Within LC-ωPBE-D3(BJ)/SMD//B3LYP-D4, the formation of SiF(SiH3)3 and SiH3(NH2) from HF and Si(SiH3)3(NHSiH3) in aqueous solution (in pure water, 1 M undissociated molecules, continuum solvation only) (remark: checked against only a few measurements; the continuum hydrates HF too weakly) is found to have a free energy of reaction ΔGr (T = 25 °C) of -49.5 kJ/mol.
Within HSE06 ΔSCF on r²SCAN+rVV10 geometries, an O atom (in Br2HOSn; bonded to H and Sn, and to Ga of the surface) of the adsorbed product of the step O-SnBr3* + H2O → O-SnBr2(OH)* + HBr (earlier: SnBr4 binds at O-H and loses Br as HBr) on amorphous InGaZnO4 with 6.9 OH per nm² (coverage 0.86 per nm²) (remark: not checked against measurements; one small patch, and a learned potential made the glass; the surface is metastable, as it has a lower form; the product may have lower forms) is found to have a shift in O 1s core ionisation energy relative to oxygen attached to 2 H in H2O gas of -2.91 eV.
the oxygen-vacancy–hydrogen complex near the interface of m-HfO2(001) grown on a-SiO2 (d = 0.2 Å from interface 1 into m-HfO2) was studied in HSE06 (remark: one site in one model; a metastable level; the defect moves or rebonds away from this site; includes a wider rearrangement of the stack; its depth differs with its charge; this method missed its lab check), where its Et − EV (+1/0, m-HfO2) equals 5.21 eV and its Et − EV (0/-1, m-HfO2) equals 3.88 eV.
Randomly distributed substitutional Ru on Rh sites in Rh (Fm-3m, cubic) (concentration of 12.0 per 100 host sites, no thermal vibrations, isotropic average) was studied in LDA + Kubo-Greenwood on PBEsol geometries, where its ρ0 equals 5.0 micro-ohm cm and its ratio of residual resistivity ρ0 to defect content equals 0.42 μΩ cm per % of sites.
Within HSE06 on r²SCAN geometries, a Zn atom (bonded to 5 O at 2.01 to 2.38 Å) in amorphous In-Ga-Zn oxide (In:Ga:Zn = 5:1:6) (defect-free, quenched sample 6) (remark: such values missed their lab check; a learned potential made the glass; the sign means little, as η is near 1) is found to have a QCC C_Q for Zn-67 of -23.3 MHz.
Within RPBE//rev-vdW-DF2, Al(EtCp) adsorbed on Al-terminated NiAl(100) (remark: the same calculation in rev-vdW-DF2 missed its lab check; an adsorbate's ring lies on the surface, and has nearly left its metal) is found to have an E_ads (negative if bound) of -1.12 eV and a formation energy E_f with respect to solid aluminum and gaseous CH4 and H2 of 7.59 eV.
Within r²SCAN+rVV10, the etch step (*O)GeCl4 → the surface without it + GeCl4(g) (GeCl4 leaving; once the site has reacted with 4 HCl) on adsorbate-free rutile GeO2(110) (simulation cell of 1.07 nm²) (remark: sensitive to the slab's thickness) is found to have a ZPE correction to ΔE to the separated products of -0.02 eV.
Within HSE06 band edges on the r²SCAN+rVV10 line-up, an MFM capacitor of tetragonal (P4mm) PbZr0.5Ti0.5O3 (001) with its Co-terminated CoAl(001) top and bottom electrodes shorted (16 cation planes thick, ending in (Zr,Ti)O2 below and PbO above, ordered alloy, CsCl-type CoAl strained to fit the film, abrupt single-domain model, polarized away from the top interface) (remark: this method missed its lab check; sensitive to spin; a band edge is near the Fermi level in r2SCAN+rVV10, so carriers may spill into the film) is found to have an n-type Schottky barrier with polarisation pointing away from the interface of 1.74 eV, an electron barrier height for polarization directed toward the interface of 0.41 eV, a hole Schottky barrier height with polarization pointing away from the interface of 1.81 eV and a hole barrier Φh at the interface with positive bound polarization charge of 3.14 eV.
An O atom (in Cl3HOW; bonded to H and W; accepting an H bond from O) of the adsorbed product of the step O-WCl4* + H2O → O-WCl3(OH)* + HCl (earlier: WCl5 binds at O-H and loses Cl as HCl) on hydroxylated α-Al2O3(0001), with 15.3 bridging OH per nm² (coverage 0.73 per nm²) was studied in HSE06 ΔSCF on r²SCAN+rVV10 geometries (remark: not checked against measurements; the product may have lower forms), where its shift in O 1s core ionisation energy relative to oxygen attached to 2 H in H2O gas equals -4.38 eV.
A complex of an Y-on-Zr substitution and a Sc-on-Zr substitution (Y_Zr–Sc_Zr) in monoclinic ZrO2 (P2_1/c, monoclinic) (charge -1, spin 1/2, about C1 symmetry, nucleus: Zr with 7 O at 2.06 to 2.29 Å, 4.88 Å from the atom with the most spin) was studied in r²SCAN on HSE06 geometries (remark: this charge is never the stable one), where its quadrupole interaction constant eQV_zz/h for zirconium-91 equals -22.7 MHz and its spin density integrated over the atom's Voronoi cell equals 0.000 electrons.
Within rev-vdW-DF2, the reaction Hf(MeCp)(NH)* → Hf(NH)* + (MeCp)* on Hf/N-terminated HfN(100) (remark: this method missed its lab check; close to its periodic image, so may depend on the cell's size) is found to have an intrinsic activation energy of the surface step, from the adsorbed reactant of 1.84 eV.
Mg on Hf's site next to Ti on Hf's site in HfZrO4 (Pc) (polar orthorhombic phase, Hf and Zr in alternate (001) planes, charge -1, spin 1/2, about C1 symmetry, nucleus: Hf with 7 O at 2.02 to 2.28 Å, 2.28 Å from the atom with the most spin) was studied in DD-PBE0 on HSE06 geometries (remark: this charge is never the stable one; the isotropic part lacks core polarization), where its ¹⁷⁷Hf Fermi contact hyperfine interaction equals -14.4 MHz and its dipolar ¹⁷⁷Hf hyperfine coupling constant T (A∥ = a_iso + 2T) equals -0.73 MHz.
A complex of a N-on-O substitution and a La-on-Zr substitution (N_O–La_Zr) in ZrSiO4 (I4_1/amd, tetragonal) (charge 0, spin 1, about Cs symmetry, nucleus: O with 1 Si at 1.61 Å, 1 Zr at 2.16 Å and 1 La at 2.34 Å, 2.76 Å from the atom with the most spin) was studied in PBEsol on HSE06 geometries (remark: the ground state is unsure), where its isotropic ¹⁷O HFCC equals -0.43 MHz, its ¹⁷O anisotropic HFCC A_aniso (A∥ = A_iso + 2A_aniso) equals -1.33 MHz, its ¹⁷O NQCC equals -2.71 MHz and its spin density integrated over the atom's Voronoi cell equals 0.020 electrons.
V_As near the HfO2/InAs(001) interface (In-terminated InAs) (1.9 Å from interface 1 toward the InAs bulk, top cation-terminated (001) InAs/HfO2 boundary, bonds to 4 In) was studied in HSE06 (remark: one site in one model), where its net spin polarization N↑ − N↓ in charge state -3 equals 0.00 Bohr magnetons and its smallest In-In interatomic distance across the vacant site (charge state -3) equals 2.74 angstrom.
Within RPBE, interfacial diffusion of H at the Cu(111)/α-quartz SiO2(0001) coincidence interface with O termination (commensurate 4:1 interface supercell, rotated 0°, SiO2 strained 2.8%/2.8%) (remark: the same calculation in r2SCAN missed its lab check; an idealized interface) is found to have a ΔE_seg (reference: most stable solute site in bulk Cu, negative = segregation favored) of -1.05 eV.
Within ωB97M-V/C-PCM//B3LYP-D4, the aqueous cleavage of the Si-O bond of Si(OH)3-OPO(OH)2 (a cluster model of phosphosilicate glass) by water (helped by H3PO4) (3 further explicit waters, etchant at 1 mol/L, associative path) (remark: this method missed its lab check) is found to have a Gibbs energy change ΔG for forming the prereaction complex from the separated reactants at 25 °C of -19.6 kJ/mol and a ΔGPC relative to isolated reactants (T = 25 °C) of -3.1 kJ/mol.